Calculated properties

Compound, Space group, Case, Theory, Net magnetic moment [μB per atom]
orthorhombic Fe2SeTe(100) slab, "Pmmn, no. 59", slab thickness = 5.8 Å, DFT-LDA, 0.72
tetragonal FeCu3(110) slab, "P4/mmm, no. 123", slab thickness = 7.2 Å, GGA-PBE, 0.71
trigonal Gd2O2Se(10-11) slab, "P-3m1, no. 164", slab thickness = 9.0 Å, GGA-PBEsol, 2.80
monoclinic VNbSe4(001) slab, "P21/c, no. 14", slab thickness = 8.6 Å, r²SCAN, 0.20